DFT results

## filled skutterudite Fe$_{4}$YbP$_{12}$
DFT (r2SCAN) results
interband imaginary permittivity ε″ at 0.5 eV: 21
interband imaginary permittivity ε″ at 0.75 eV: 14
interband imaginary permittivity ε″ at 1 eV: 7.9
interband imaginary permittivity ε″ at 1.25 eV: 3.4
interband imaginary permittivity ε″ at 1.5 eV: 2.7
interband imaginary permittivity ε″ at 2 eV: 8.0

## tetragonal ZnIr$_{4}$Ta$_{3}$ [P4/mmm], 193Ir Mössbauer spectrum
DFT (r2SCAN) results
mean isomer shift δ with respect to metallic iridium: 0.61 mm/s

## La2Y2CSb2 [I4/mmm]
r2SCAN+rVV10 results
bulk elastic modulus: 71 GPa

## tetragonal Fr$_{5}$HBr$_{4}$ [I4/mmm]
r2SCAN+rVV10 results
Bader volume averaged over Fr sites: 47.5 Å³
Bader volume averaged over H sites: 28.8 Å³
Bader volume averaged over Br sites: 47.5 Å³

## Hf2Pt9Zn [P4/mmm]
DFT (r2SCAN) results
interband imaginary permittivity ε″ at 0.5 eV: 31
interband imaginary permittivity ε″ at 0.75 eV: 28
interband imaginary permittivity ε″ at 1 eV: 23
interband imaginary permittivity ε″ at 1.25 eV: 24
interband imaginary permittivity ε″ at 1.5 eV: 22
interband imaginary permittivity ε″ at 2 eV: 39

## cubic GaZrRu$_{2}$ [Fm$\bar{3}$m]
DFT (r2SCAN) results
real part of the dielectric function at 633 nm: 16
ε″(633 nm): 20

## LaAu8Al4 [I4/mmm]
DFT (r2SCAN) results
average La Bader charge: 1.70 e
average Au Bader charge: -1.06 e
average Al Bader charge: 1.70 e

## tetragonal SnGaPt$_{5}$ [P4/mmm]
DFT (r2SCAN) results
bare Drude plasma energy: 4.48 eV
smallest principal Drude plasma energy ħω_p: 4.22 eV
first (lowest) plasmon energy: 20.99 eV
−ε′/ε″ (633 nm): 0.16
solar energy absorption of an opaque layer: 39 %
visible light transmittance of a 10 nm film: 18 %